Simulation summary

According to r²SCAN+U and HSE06, ZnCoGeO4 (space group P4122, no. 91) has a ν of the strongest IR band of 416 cm-1, an intensity of the strongest IR band of 830 km/mol, a total IR intensity of 4158 km/mol and a wavenumber of the highest-lying longitudinal polar phonon of 705 cm-1.